Within r²SCAN, Se substituting for Sb (site 1 of 3) in GaAl5As3Sb3 (space group Pmm2) (1 in 6) is found to have a substitution energy E_sub of -0.05 eV.
Within r2SCAN+D3(BJ), WNb2Se2S4 (space group Cm) is found to have a formation enthalpy of -0.98 eV/atom.
Within r²SCAN, RbGeO6I(11-20) surface (space group P312) (10.1 Å slab) is found to have a surface energy γ of 0.88 J/m2.
Within HSE06, a slab model of the (101) surface of lutetium bismuth oxide Lu2BiO2 (approximately 7 Å thick, indexed in the ordered unit cell, with La on the outermost Lu sites) is found to have a calculated band gap of 0.00 eV.
the magnesium zirconium tantalum oxide MgZrTa2O8 (space group P2) was studied in TASK, where its calculated widest band gap in the vicinity of the Fermi level equals 4.994 eV and its calculated gap between the highest occupied and lowest unoccupied levels equals 4.994 eV.
MgAl2O4 spinel (space group Fd-3m) was studied in LDA, where its calculated widest band gap in the vicinity of the Fermi level equals 5.174 eV and its calculated gap between the highest occupied and lowest unoccupied levels equals 5.174 eV.
Y3RuO7 (space group C2221) was studied in HSE06 (remark: not the ground state), where its calculated widest band gap in the vicinity of the Fermi level equals 2.137 eV, its calculated gap between the highest occupied and lowest unoccupied levels equals 2.137 eV and its largest local spin magnetic moment μ_spin equals 1.826 μ_B.
A neutral hafnium vacancy (V_Hf) (site 2 of 2) in a sheet of hafnium titanium selenide Hf3TiSe8 (supercell of 36 atoms) was studied in r²SCAN, where its electron work function equals 6.25 eV.
intermetallic PdAu4In(100) surface (space group C2/m) (13.0 Å slab) was studied in r²SCAN, where its average DOS within approximately ±0.2 eV of the Fermi level equals 0.338 states/eV per atom.
A 2D sheet of vanadium molybdenum niobium sulfide VMoNbS6 (space group Cm) (2-layer) was studied in r2SCAN-L (remark: doubtful), where its electron work function equals 5.85 eV.
intermetallic MgZrAg(110) surface (space group P4/nmm) (11.6 Å slab) was studied in optB88-vdW (remark: doubtful: it includes the strain energy of another functional's geometry), where its surface energy γ equals 1.46 J/m2.
Within r²SCAN, Ga4Fe6Si5Ge3 (space group Amm2) is found to have a volumetric mass density of 7.049 g/cm3, an avg. NN distance r_NN of 2.385 Å, a unit-cell edge length a of 10.24 Å, a unit cell dimension b of 3.633 Å, a lattice constant c of 12.31 Å and a mean separation ⟨d⟩ between silicon and its 7 closest neighbors of 2.441 Å.
Within rMS-RPBEl, Fe (space group Fm-3m) (remark: doubtful) is found to have a largest local spin magnetic moment μ_spin of 2.734 μ_B. Measurements on Fe (γ (fcc)) find an ordered moment of 0.7 μB (for Fe, precipitates in fcc copper, 1.5-4.6 K, neutron diffraction).
Within HSE06, Mg2GeSiN4(110) surface (space group Pmn21) (8.4 Å slab) is found to have a conduction band minimum below the vacuum level of 2.16 eV.
intermetallic Fe5Co3 (space group Im-3m) was studied in PET-OMat-S (machine-learned potential), where its formation enthalpy equals -0.06 eV/atom.
CuSrO6I(11-20) surface (space group P312) (7.7 Å slab) was studied in PBEsol, where its surface energy γ equals 1.03 J/m2.